DFT results

Crystal & Space group & Functional & Result \\
\hline
CeMnNi$_4$ & No. 216 & DFT-r2SCAN & unscreened Drude plasma frequency ħω_p 1.93 eV; lowest-energy plasmon 10.26 eV; localized surface plasmon resonance quality factor −ε$_1$/ε$_2$ at 633 nm 0.20; solar absorptivity of the opaque material 37 %; daylight transmittance of a 10 nm film 17 %; mean imaginary part of the interband dielectric function from 800 to 2500 nm 52 \\
EuCsTe$_3$O$_8$ & P-1 & DFT-r2SCAN & hole effective density of states (Nv) at 300 K 2.1e+20 cm^-3; spacing between the uppermost valence band and the next one of like spin 0.04 eV; depth of the opposite-spin valence-band top below the VBM 0.17 eV \\